First-principles data

According to LDA, Nb2Al3 (P4/m) (on the lattice of Zr2Al3) has a DOS near E_F (about ±0.2 eV) of 0.609 states/eV per atom.